Simulation summary

When Ba1 Mg1 Te2 [No. 62] is calculated with r2SCAN, the formation energy is -1.54 eV/atom.